Calculated properties

formula & system & method & result \\
\hline
reactant complex of the gas-phase ligand exchange Pt(CH3)2(cod) + Al(CH3)2Cl → Pt(CH3)(cod)Cl + Al(CH3)3 & singlet; cod: 1,5-cyclooctadiene & ωB97X-D3(BJ) & Al-C internuclear distance for the bond formed in going from reactants to products 2.88 Å; Mayer bond index of the Al-C bond that the reaction creates 0.10 \\
product complex of the gas-phase ligand exchange Pt(CH3)2(cod) + Al(C2H5)3 → Pt(C2H5)(CH3)(cod) + Al(C2H5)2(CH3) & singlet; cod: 1,5-cyclooctadiene & ωB97X-D3(BJ) & Al-C internuclear distance for the bond formed in going from reactants to products 1.98 Å; Mayer bond index of the Al-C bond that the reaction creates 1.12 \\
reactant complex of the gas-phase protolysis Al(CH3CH(CH3)O)(CH3)F + HF → Al(CH3CH(CH3)O)F2 + CH4 & singlet & ωB97X-D3(BJ) & length of the Al–C bond that is cleaved in the reaction 1.93 Å; Mayer bond order of the Al–C bond broken in the reaction 1.12; length of the H–F bond that is cleaved in the reaction 0.96 Å; Mayer bond order of the H–F bond broken in the reaction 0.85; Al-F internuclear distance for the bond formed in going from reactants to products 2.10 Å; Mayer bond index of the Al-F bond that the reaction creates 0.33 \\
reactant complex of the gas-phase ligand exchange SiH2(CH3)(N(CH3)2) + AlH3 → SiH3N(CH3)2 + AlH2(CH3) & singlet & ωB97X-D3(BJ) & Al-C internuclear distance for the bond formed in going from reactants to products 3.48 Å; Mayer bond index of the Al-C bond that the reaction creates 0.00 \\
the transition state of the gas-phase ligand exchange MoCp2Cl2 + AlH3 → MoHCpCl2 + AlH2Cp & singlet path, step 1 of 2 & ωB97X-D3(BJ) & Al-C internuclear distance for the bond formed in going from reactants to products 2.31 Å; Mayer bond index of the Al-C bond that the reaction creates 0.39 \\
intermediate of the gas-phase ligand exchange Ir(EtCp)(cod) + AlCl3 → Ir(cod)Cl + Al(EtCp)Cl2 & singlet, with both the old and the new bonds; cod: 1,5-cyclooctadiene & ωB97X-D3(BJ) & Al-C internuclear distance for the bond formed in going from reactants to products 2.02 Å; Mayer bond index of the Al-C bond that the reaction creates 0.93 \\
gas-phase ligand-exchange TS for Al(CH3)2Cl + GeH4 → AlH(CH3)Cl + GeH3CH3 & singlet path & ωB97X-D3(BJ) & Al···C separation in the bond undergoing cleavage 2.07 Å; Mayer bond order (MBO) of the Al–C bond being broken 0.69; Ge···H separation in the bond undergoing cleavage 1.83 Å; Mayer bond order (MBO) of the Ge–H bond being broken 0.38; r_Al–H (forming bond) 1.65 Å; Mayer bond order between the bond-forming Al and H atoms 0.51 \\
the reactant complex of the gas-phase ligand exchange Mo(CH2CHCH2)Cp(CO)2 + AlI3 → MoCpI(CO)2 + Al(CH2CHCH2)I2 & singlet & ωB97X-D3(BJ) & Al-C internuclear distance for the bond formed in going from reactants to products 4.04 Å; Mayer bond index of the Al-C bond that the reaction creates 0.00 \\